cubic RuTi<sub>2</sub>PbO<sub>6</sub> (Fm-3m), at 8 gigapascals; LDA; net magnetization: 0.4 μB per atom
trigonal Al<sub>2</sub>CuNi<sub>3</sub> (P3m1); MS-PBEl; D(E) averaged from about 0.2 eV below to about 0.2 eV above E<sub>F</sub>: 0.697 states/eV per atom
rhombohedral CdS (R3m); sX-LDA; computed VBM–CBM gap: 1.7 eV [experimental value: CdS (hexagonal, P63mc): band gap = 2.42 eV]
trigonal TiZrSe<sub>2</sub>Te<sub>2</sub> (P3m1); r²SCAN+D3(BJ); V/N: 26 A^3/atom
monoclinic SnCd<sub>2</sub>Se<sub>3</sub>S (Cm), uniaxial ε_[001] = +3.6%, ε<sub>⊥</sub> = 0; GLLB-SC; computed VBM–CBM gap: 2.4 eV
BaLaPd2P2 (P-3m1), -1.2% biaxial strain in the (0001) plane; r2SCAN; D(E) averaged from about 0.2 eV below to about 0.2 eV above E<sub>F</sub>: 0.238 states/eV per atom; elastic strain energy: 4.588 meV atom⁻¹; avg. in-plane stress (+ = tension): -2.683 GPa
skutterudite Os<sub>4</sub>LaAs<sub>12</sub>; LDA; D(E) averaged from about 0.4 eV below to about 0.4 eV above E<sub>F</sub>: 0.589 states/eV per atom
NiAs-type NbS, at 7.5 gigapascals; HSE06; D(E) averaged from about 0.2 eV below to about 0.2 eV above E<sub>F</sub>: 0.521 states/eV per atom; mean Fermi speed: 6.746 10⁵ m/s
triclinic Ge<sub>2</sub>Bi<sub>2</sub>Te<sub>5</sub> (P1), 44% unlike-species pairs, P1 ordering; HSE06; density ρ: 6.741 g cm⁻³; mean NN distance: 2.862 Å; lattice parameter a: 7.541 Å; b: 7.604 Å; lattice parameter c: 11.50 Å [experimental value: Ge2Bi2Te5 (trigonal, P-3m1): density = 7.17 g/cm³ (293 K, calculated from lattice parameters)]
orthorhombic SnWO<sub>4</sub> (Pnna), under +1.2% shear between [010] and [001]; PBEsol (remark: doubtful: the differences between the cells may be largely numerical noise or rounding); computed VBM–CBM gap: 0.9 eV [experimental value: unstrained SnWO4 (α, Pnna): band gap = 1.7 eV (approximate)]
triclinic C<sub>4</sub>H<sub>9</sub>NO<sub>2</sub>Se (P-1), at 1.5 gigapascals; B3LYP+SOC; computed lowest direct band-gap energy E<sub>dir</sub>: 5.560 eV
trigonal Ga<sub>8</sub>Mn<sub>3</sub>Hf (P3m1), at 3 gigapascals; PBEsol; V/N: 15 A^3/atom
ZnVPO6 (Cm); PBEsol (remark: without LO-TO splitting); highest-frequency Γ mode without LO–TO splitting: 1143 cm^-1
tetragonal CoHf<sub>2</sub>N<sub>2</sub> (I4/mmm); HSE06 (remark: doubtful); net magnetization: 0.2 μB per atom
rhombohedral ZnHg<sub>3</sub>Se<sub>2</sub>Te<sub>2</sub> (R3m); SCAN0; computed VBM–CBM gap: 0.5 eV
MnCo2Ni9 (P4/mmm); PBEsol; lattice parameter a: 3.475 Å; lattice parameter c: 10.50 Å; density ρ: 9.184 g cm⁻³; mean NN distance: 2.448 Å